Calculated properties

PBEsol run on orthorhombic chromium antimony triselenide (space group Pnma), nickel substituting for chromium (Ni_Cr), 1 in 8 finished: energy of substitution = 0.89 eV
r2SCAN+D3(BJ)-ATM run on trigonal In3Al3P2As4 (space group P3m1), silicon substituting for phosphorus (Si_P) (next to 4 Al), 1 in 6 (remark: doubtful) finished: energy of substitution = 2.34 eV
PBEsol run on monoclinic HfZr5P6 (space group C2/m), tantalum substituting for zirconium (Ta_Zr) (site 3 of 3), 1 in 15 finished: energy of substitution = 1.90 eV
PBEsol run on MgZn3Si2O8 (space group Imm2), Al substituting for Mg, 1 in 4 finished: energy of substitution = 1.46 eV